DFT results

Crystal & Space group & System & Theory & Remark & Result \\
\hline
Mg$_4$Pt$_3$AuGa$_2$ & C2 & under biaxial strain of +3% in the (001) plane & DFT (PBEsol) & - & atomic volume 18.2 A^3/atom \\
Si$_2$C$_3$ & I$\bar{4}$m2 & - & HSE06 hybrid DFT & - & theoretical band-gap energy 2.06 eV \\
CaC$_2$N$_2$Se$_2$ & C2/c & - & DFT (PBEsol) & - & atomic volume 18.2 A^3/atom \\
Zn$_4$CuSi & P4/mmm & - & r2SCAN+SOC & - & atomic volume 15.8 A^3/atom \\
NbVO$_5$ & P2$_1$/m & - & rVV10 & - & Voigt–Reuss–Hill shear modulus 40.20 GPa; isotropic Young's modulus in the Voigt–Reuss–Hill (VRH) scheme 98.03 GPa; highest zone-center phonon frequency of the computed cell 958.2 cm-1; enthalpy of mixing ΔH$_{mix}$ from the P21/m end members V$_2$O$_5$ and Nb$_2$O$_5$ 32.91 meV per atom; polycrystalline Poisson's ratio ν (Hill average) 0.219 \\
Ag$_4$SrPbO$_4$ & C2 & - & MACE-MPA-0 (machine-learned potential) & - & bulk modulus 35 GPa \\
TaMo$_5$ & P$\bar{1}$ & - & DFT (PBEsol) & - & theoretical band-gap energy 0.00 eV \\
Zr$_3$TaSi$_4$ & Pm & - & DFT (PBEsol) & without LO-TO splitting & highest optical phonon frequency at Γ 421 cm-1 \\